DFT results

With r2SCAN on HSE06 geometries, we obtain for the (Vac_{Al}–Hf_{Al}) defect complex in 2H-AlN (charge 0, spin 1, about Cs symmetry) a total spin population on the Al atoms of 0.01 electrons, a total spin population on the Hf atoms of 0.01 electrons and a total spin population on the N atoms of 1.99 electrons.
With DD-PBE0 on HSE06 geometries, we obtain for Bi on Al's site in α-Al2O3 (R-3c) (charge +1, spin 1/2, about C3 symmetry) a total spin population on the Al atoms of -0.01 electrons, a total spin population on the Bi atoms of 0.25 electrons and a total spin population on the O atoms of 0.75 electrons.